Simulation summary

According to HISS, a (100)-oriented surface of orthorhombic PbSn2S2Se [Cmc21] (slab thickness = 11.3 Å) has an ionization potential (IP) of 4.85 eV.